{"formula": "AlGaN5Sc3", "sg": "Imm2", "xc": "SevenNet-l3i5 (machine-learned potential)", "ΔH_f [eV per atom]": -1.35}